Computed values

formula; symmetry; system; functional; electron affinity χ [eV]
CaLiAs; P-62m; (10-10) surface, 18.6 Å film; DFT (r2SCAN); 1.83